Computed values

## Hf4AuZnC2 (space group P-6m2)
r²SCAN results
E_f: -0.72 eV/atom

## Co2PtNi (space group I4/mmm)
GGA-PBEsol results
B0: 243 GPa